{"formula": "monoclinic ordered BaCaSi0.5Ge0.5S4", "sg": "Pm", "xc": "r2SCAN", "remark": "doubtful: the cell and its end members may not have kept one structure", "energy of mixing from BaCaGeS4 and BaCaSiS4 in the P21/m structure [meV/atom]": 0.938}